Computed values

r2SCAN meta-GGA predicts that filled skutterudite LaCo₄P₁₂ has a R at λ = 450 nm of 51 %, a R at λ = 550 nm of 45 %, a R at λ = 633 nm of 41 % and a R at λ = 650 nm of 39 %.